Simulation summary

amorphous HfO2 with 6.7 OH per nm², reaction ethanedithiol → C2H5S2* + H* (by S-H scission; ethanedithiol = 1,2-ethanedithiol), 1.19 nm² cell, gas at 10 Pa by transition-state theory on r2SCAN+rVV10 (remark: this method missed its lab check on sticking probabilities; one patch of a glass that a learned potential made; with estimated vibrations) → log₁₀ of the Arrhenius prefactor for the surface reaction starting from the adsorbed state, in s⁻¹, at 250 °C 12.5, log10 k_fwd (k_fwd in s⁻¹, adsorbed reactant) at 250 °C 10.2